| Formula | System | Functional | Remark | Result |
|---|---|---|---|---|
| Si3N4/GaN system (polar GaN orientations) | N dangling bond (backed by two Si and one Ga) (charge -1; 1.2 Å into the amorphous Si3N4 from the interface at the Ga face (0001) of GaN; nearest its centre are N at 0.0 Å, Si at 1.7 Å and Si at 1.7 Å) in a stack | PBEsol on HSE06 geometries | atoms' shifts narrowly missed their lab check; one small model of the interface | defect-induced initial-state Ga 2p core-level shift for one atom 3.3 Å from the defect center -0.43 eV; defect-induced initial-state N 1s core-level shift for one atom 3.5 Å from the defect center -0.49 eV; defect-induced initial-state Ga 2p core-level shift for one atom 3.6 Å from the defect center -0.38 eV |
| amorphous Al2O3 on amorphous InGaZnO4 | C on O's site with added H (charge +5; 2.7 Å into the amorphous InGaZnO4 from the interface; nearest its centre are C at 1.9 Å, H at 1.9 Å and O at 2.0 Å) in a stack | PBEsol on HSE06 geometries | atoms' shifts narrowly missed their lab check; one small model of the interface; includes a wider rearrangement of the stack; atoms move off their sites | defect-induced initial-state Ga 2p core-level shift for one atom 3.1 Å from the defect center 1.32 eV; defect-induced initial-state Ga 2p core-level shift for one atom 3.3 Å from the defect center 1.41 eV; defect-induced initial-state Zn 2p core-level shift for one atom 3.4 Å from the defect center 1.78 eV; defect-induced initial-state O 1s core-level shift for one atom 3.4 Å from the defect center 1.64 eV; defect-induced initial-state O 1s core-level shift for one atom 3.8 Å from the defect center 1.20 eV; defect-induced initial-state O 1s core-level shift for one atom 4.0 Å from the defect center 0.99 eV |
| amorphous InGaZnO4 capped with amorphous SiO2 (model no. 2) | O vacancy with 2 N in place of 2 O beside it (charge +5; spin moment 1 μB; 4.0 Å into the amorphous InGaZnO4 from the interface; nearest its centre are N at 1.0 Å, N at 1.0 Å and O at 2.6 Å) in a stack | PBEsol on HSE06 geometries | atoms' shifts narrowly missed their lab check; one small model of the interface; includes a wider rearrangement of the stack; an unsure alignment; atoms move off their sites; the defect has rebonded away from its first site | initial-state Ga 2p BE shift due to the defect for the atom with the lower of 2 distinct values 3.3 Å from its center 0.48 eV; change in Ga 2p binding energy on introducing the defect (initial-state model, single atom, higher in value of 2 kinds of site 3.3 Å from the defect centre) 0.88 eV; defect-induced initial-state O 1s core-level shift for one atom 3.3 Å from the defect center 0.70 eV; defect-induced initial-state Zn 2p core-level shift for one atom 3.6 Å from the defect center 0.93 eV; initial-state ΔBE(O 1s) due to the defect (avg. of 2 atoms, 3.7 Å from defect center) 1.00 eV; defect-induced initial-state Zn 2p core-level shift for one atom 3.7 Å from the defect center 0.97 eV |